Formula, System, Functional, Remark, Result
free pair of neutral carbon and hafnium atoms, "lowest electronic state found, relative to the separate atoms", scalar-relativistic ωB97M-V, not checked against measurements, potential energy of interaction with the atoms 0.5 Å apart 657.5 eV; potential energy of interaction with the atoms 0.6 Å apart 366.1 eV; potential energy of interaction with the atoms 0.7 Å apart 209.7 eV
corundum (alumina), "Nᵢ, charge +1, spin 1, about C1 symmetry, nucleus: Al with 5 O at 1.78 to 2.00 Å and 1 N at 1.90 Å, 1.9 Å from the atom with the most spin", r²SCAN on HSE06 geometries, "a lower, rearranged state exists; the ground state is unsure; the isotropic part lacks core polarization", a_iso(²⁷Al) 22.0 MHz; b(²⁷Al) = (A_∥ − A_iso)/2 4.69 MHz
OH-terminated amorphous SiO₂ (4.1 OH nm⁻²), "band of the O-H stretch of OH bonded to Si (2 modes per cell) at the reacting site before the step O-H* + SiPh(OMe)3 → O-SiPh(OMe)2* + MeOH, 1.5 nm² cell", r²SCAN+rVV10, "such values missed their lab check in r2SCAN+rVV10; one small patch, and a learned potential made the glass", "harmonic wavenumber of the lowest mode in the band 3831 cm⁻¹; maximum harmonic wavenumber among the band's modes 3861 cm⁻¹; vibrational wavenumber (harmonic, probing field normal to the surface) 3859 cm⁻¹; harmonic wavenumber for an electric field parallel to the surface 3835 cm⁻¹"
gas-phase dissociative ionization e⁻ + HfI(NMe2) → HfI⁺ + NMe2 + 2 e⁻, -, r²SCAN-D4//ωB97X-D3(BJ), not checked against measurements, thermochemical reaction threshold ΔE(0 K) 10.79 eV